First-principles data

When orthorhombic Pb4SnSe5 (#71) is calculated with GAM, the theoretical band gap is 0.27 eV. When a (11-20)-oriented surface of rhombohedral TaWMo4Al2 (#166) (11.1 Å thin film) is calculated with SOGGA, the theoretical band gap is 0.00 eV. When a (110)-oriented surface of tetragonal ordered Mg0.8Zn0.2Rh (#123) (6.5 Å thin film) is calculated with r²SCAN+SOC, the work function is 4.43 eV. When a (001)-oriented surface of orthorhombic CoGa2Al6 (#71) (12.4 Å thin film) is calculated with MACE-MPA-0 (machine-learned potential), the surface energy is 0.82 J/m². We ran r2SCAN on a (001)-oriented surface of monoclinic K2OsBr6 (#12) (11.9 Å thin film) and found that its net moment is 0.22 μB per atom. We ran LDA on a Lu-for-Sc substitution in tetragonal ScNi2Cu4 (#139) (substituted fraction x = 1/4) (remark: doubtful: it includes the strain energy of another functional's geometry) and found that its substitution energy is -0.09 eV. When a neutral Ga vacancy defect in tetragonal YPt9Ga2 (#123) (24-atom cell, μi = μi(pure element)) is calculated with SevenNet-l3i5 (machine-learned potential), the defect formation energy is 2.24 eV. When a neutral Y vacancy defect in trigonal YAuSi (#157) (27-atom cell, μi = μi(pure element)) is calculated with PBEsol, the defect formation energy is 3.92 eV. When Hf substituting for Ti in TiMoSi (P31m) (1 in 9) is calculated with TM, the density of states within about 0.4 eV of the Fermi level is 0.829 states/eV per atom. We ran MACE-MPA-0 (machine-learned potential) on triclinic Pb2Bi2AsPO10 (#1) and found that its shear modulus (Hill average) is 22.53 GPa, its Young's modulus (Hill average) is 55.83 GPa, its highest zone-centre vibration of the computed cell is 938.9 cm⁻¹, its energy of mixing from PbBiPO5 and PbBiAsO5 in the P-1 structure is 1.771 meV/atom, its Poisson's ratio (Hill average) is 0.239 and its longitudinal speed of sound in a polycrystal is 3.095 km/s. We ran HSE06 on a (11-20)-oriented surface of trigonal Mg2CdZnSe4 (#156) (4.2 Å thin film) and found that its theoretical band gap is 3.66 eV. When a Ca-for-La substitution in hexagonal La3Pt2In3 (#189) (substituted fraction x = 1/9) is calculated with HSE12s, the density of states within about 0.4 eV of the Fermi level is 0.531 states/eV per atom. When a (11-20)-oriented surface of rhombohedral Ra2AsI (#166) (7.4 Å thin film) is calculated with PBEsol, the electron affinity is 2.66 eV. When monoclinic Rb2Cu2Mn2TeS3 (#5) is calculated with HSE06 (remark: not the ground state), the theoretical band gap is 2.15 eV. When a neutral In-on-Pt antisite (next to 6 In and 2 Pt) in Pt3In4 (R-3m) (28-atom cell) is calculated with r²SCAN+SOC, the density of states within about 0.4 eV of the Fermi level is 0.394 states/eV per atom. When the (110) surface of Ti2Ga3 (P4/m) (8.8 Å film) is calculated with HSE06, the density of states within about 0.2 eV of the Fermi level is 0.496 states/eV per atom.